Calculated properties

At the DFT (r2SCAN) level, BaSc2Pt2 (I4/mmm) shows a mean atomic volume of 24.4 Å^3/atom.
At the r²SCAN + spin-orbit coupling level, ordered Mg$_{0.25}$Cd$_{0.75}$Se (P$\bar{4}$3m) shows a spin-orbit splitting energy Δ$_0$ of the valence band of 0.36 eV, a hole-band spin splitting of 0.00 meV and a conduction band spin-splitting energy of 0.00 meV.